crystal	symmetry	functional	net magnetization [μB/atom]
PdGaO₂	R3̄m	GGA-PBE	0.0
sodium indate	R3̄m	HSE	0.0